With r2SCAN+D3(BJ)-ATM, we obtain for cubic BAs (F-43m) a static ε$_{r}$ of 9.3. With GGA-PBEsol, we obtain for the magnesium cadmium zinc sulfide MgCdZn$_{2}$S$_{4}$ (P3m1, no. 156) (-0.5% biaxial strain parallel to (0001)) a static ε$_{r}$ of 8.5. Calculations on cubic perovskite F$_{3}$KMg ((001) biaxial strain, ε$_{∥}$ = +3.6%, ε$_{⊥}$ = 0) with GGA-PBE yield a static ε$_{r}$ of 9.1. When unstrained F3KMg (Pm-3m) is measured, the static permittivity is 5.98. Calculations on Na3VO4 (I-42m) (+1.6% biaxial strain in the (001) plane) with GGA-PBE yield a static ε$_{r}$ of 5.9.